Calculated properties

B1 N1 (P6_3/mmc), carriers: holes by a thermal average over PBEsol's bands (fitted to HSE06's) -> holes' conductivity mass on HSE06's bands 1.179 mₑ